First-principles data

We ran r2SCAN on the Na-Pd compound NaPd5 (P6/mmm) and found that its shear modulus is 52 GPa and its E-modulus is 137 GPa. When LiSbTeO6 (P-31c) is calculated with r2SCAN, the shear modulus is 34 GPa and the E-modulus is 87 GPa. We ran r2SCAN on the Hf-Bi compound HfBi (P4/nmm) and found that its shear modulus is 15 GPa and its E-modulus is 38 GPa. When tritin tetraoxide (P21/c) is calculated with r²SCAN+rVV10, the shear modulus is 35 GPa and the E-modulus is 82 GPa. We ran r²SCAN+U on Mn8Sb16O33 (P1) and found that its shear modulus is 22 GPa and its E-modulus is 57 GPa. When half-Heusler ZrPtSn is calculated with r2SCAN, the shear modulus is 71 GPa and the E-modulus is 182 GPa. We ran r2SCAN on the Ti-Mo-Co-Ni compound Ti2MoCo6Ni3 (R3m) and found that its shear modulus is 108 GPa and its E-modulus is 279 GPa. We ran r2SCAN on the hafnium zirconium iron silicide HfZrFe4Si2 (P4/mmm) and found that its shear modulus is 132 GPa and its E-modulus is 330 GPa.